First-principles data

SevenNet-l3i5+D3(BJ) (machine-learned potential) run on AgMgKTe2 (I-4m2, #119) finished: cell volume per atom = 29.5 Å^3/atom
DFT (r2SCAN) run on Al2AsSb (P3m1, #156), pressure: 0.5 GPa finished: cell volume per atom = 25.9 Å^3/atom
AM05 run on InAl3P2As2 (R3m), at 2 GPa finished: cell volume per atom = 22.4 Å^3/atom
SCAN+rVV10 run on SnGeBi2Se5 (R3m, #160) finished: cell volume per atom = 27.7 Å^3/atom
AM05 run on InCdLi2 (F-43m, #216) finished: cell volume per atom = 18.3 Å^3/atom
BEEF-vdW run on In7P4Sb3 (R3m, #160) finished: cell volume per atom = 31.1 Å^3/atom
DFT-PBEsol run on AlRu4Ta3 (Cmmm, #65) finished: cell volume per atom = 14.9 Å^3/atom
AM05 run on Ga4PAs3 (Pmm2, #25) finished: cell volume per atom = 22.1 Å^3/atom
hybrid DFT (HSE06) run on AgPt2Y2 (Immm, #71) finished: cell volume per atom = 21.3 Å^3/atom
GAM run on Al3ZnZr2 (R-3m, #166) finished: cell volume per atom = 17.2 Å^3/atom
hybrid DFT (HSE06) run on Au4Mn (C2/m, #12) (remark: not the ground state) finished: cell volume per atom = 17.3 Å^3/atom
B3LYP run on Sn2Si8GeC (Cm) finished: cell volume per atom = 21.2 Å^3/atom
DFT (r2SCAN) run on Lu3BiO3 (C2/m) finished: cell volume per atom = 17.6 Å^3/atom
EAM (force field) run on Cu3Ag5 (P4/mmm, #123), +0.75% uniaxial deformation along [110] finished: cell volume per atom = 15.1 Å^3/atom
DFT (LDA) run on MgMoAu2 (P4/mmm) finished: cell volume per atom = 16.0 Å^3/atom
optB88-vdW run on Cd3Ir2 (P-3m1, #164) finished: cell volume per atom = 19.9 Å^3/atom